Calculated properties

LDA run on Mg3Au2Ag2 [C2/m], Zn substituting for Mg (next to 2 Ag, 6 Au and 6 Mg), 1 in 12 (remark: doubtful: it includes the strain energy of another functional's geometry) finished: energy of substitution = 0.60 eV
SevenNet-l3i5 (machine-learned potential) run on ordered Cs₁.₅Rb₀.₅PdH₄ [P4̄] finished: Hill shear modulus = 3.58 GPa, Young's modulus E in the Hill approximation = 9.60 GPa, maximum zone-centre vibrational frequency of the computational cell = 1977 cm⁻¹, mixing energy relative to Cs₂PdH₄ and Rb₂PdH₄ in the P42/mnm structure = 2.416 meV atom⁻¹, VRH Poisson's ratio = 0.339, longitudinal wave speed c_L in a polycrystal = 2.092 km s⁻¹
r2SCAN run on Pt3Sn4 [C2/m] finished: mean atomic volume = 20.9 Å3/atom
r2SCAN run on ordered Ta₀.₅Nb₀.₅NiAl₂(010) surface [Cm], film thickness 3.8 Å finished: workfunction = 4.25 eV